Computed values

Crystal & Space group & Method & Remark & Result \\
\hline
Mg2NaAlTe4 & I-42m & GGA-PBEsol & - & static dielectric constant 8.1 \\
Na₂SiSO₆ & R3 & HSE & - & theoretical smallest direct gap 6.464 eV \\
half-Heusler TaIrGe & - & evGW0@r2SCAN & - & theoretical smallest direct gap 2.352 eV \\
ZnScSe₂ & P4/mmm & GGA-PBEsol & without LO-TO splitting & highest zone-center phonon frequency 251 cm-1 \\